First-principles data

r²SCAN with HSE06 band edges gives a lithium-on-beryllium substitution in tetragonal BeCN2 (I-4m2) (remark: further charges may be stable) a number of unpaired electrons per defect of charge 0 of 1 and a number of unpaired electrons per defect of charge -1 of 0.00.